| compound | case | functional | remark | initial-state chemical shift of the O 1s binding energy from its mean in the defect-free film [eV] | ΔE_B(O 1s, initial state) with respect to the same site in the defect-free cell [eV] |
|---|---|---|---|---|---|
| a-InGaZnO₄ at a low density of 5.53 g/cm³ | O atom (of a hydroxyl; neighbours Ga at 1.93 Å (which has 4 O), In at 2.22 Å (5 O); H at 0.974 Å; 0.97 Å from the defect) at interstitial H (charge -1; as a hydroxyl; nearest metals In at 2.6 Å, Ga at 2.6 Å, Ga at 3.1 Å, In at 3.3 Å and Ga at 3.4 Å) | r2SCAN | not checked against measurements; a learned potential made the glass; metals trap two of the electrons, and in HSE06 such forms are almost never as stable as charge +1; without the cell's charged background, about 0.2 eV higher per unit of positive charge; with the core hole its sign may differ | 1.36 | 1.18 |